{"formula": "hexagonal Zr₂BTe", "sg": "P6₃/mmc, no. 194", "case": "neutral tellurium vacancy (VTe), 32-atom host supercell", "xc": "LDA", "DOS near EF (about ±0.4 eV) [states/eV per atom]": 0.532}
{"formula": "skutterudite rhodium triphosphide", "case": "iron substitutional on rhodium (FeRh), substituted fraction x = 1/8", "xc": "r2SCAN", "DOS near EF (about ±0.4 eV) [states/eV per atom]": 0.132}
{"formula": "Fe10GaAl5", "sg": "C2", "case": "neutral Al-on-Fe antisite (14-fold site), 32-atom cell", "xc": "SOGGA11", "DOS near EF (about ±0.4 eV) [states/eV per atom]": 0.896, "spin polarization P close to the Fermi level [%]": -28.27, "M_tot per cell [Bohr magnetons]": 32.44, "maximum local spin moment [Bohr magnetons]": 2.236}
{"formula": "tetragonal Pd₅Ti₃", "sg": "P4/mmm, no. 123", "case": "sodium substitutional on titanium (NaTi) (next to 10 Pd and 4 Ti), substituted fraction x = 1/12", "xc": "SG4", "DOS near EF (about ±0.4 eV) [states/eV per atom]": 0.816}
{"formula": "Mg2Rh", "sg": "I4/mmm", "xc": "TPSS", "DOS near EF (about ±0.4 eV) [states/eV per atom]": 0.341}
{"formula": "CuCo3Ni2S8", "sg": "R3m", "case": "neutral Ni vacancy (6-fold site), 28-atom cell", "xc": "r2SCAN+rVV10", "DOS near EF (about ±0.4 eV) [states/eV per atom]": 0.541}
{"formula": "cubic InZnCoZr", "sg": "F4̄3m, no. 216", "case": "neutral carbon interstitial defect (Cᵢ), 32-atom host supercell", "xc": "r2SCAN+rVV10", "DOS near EF (about ±0.4 eV) [states/eV per atom]": 0.414, "spin polarization P close to the Fermi level [%]": -36.45, "M_tot per cell [Bohr magnetons]": 4.267, "maximum local spin moment [Bohr magnetons]": 1.359}
{"formula": "monoclinic Zr₄BN₂", "sg": "P2₁/m, no. 11", "xc": "r2SCAN+D3(BJ)-ATM", "remark": "doubtful: the average over energy may be far from the value at the Fermi level itself, and can even change the other way", "DOS near EF (about ±0.4 eV) [states/eV per atom]": 0.396}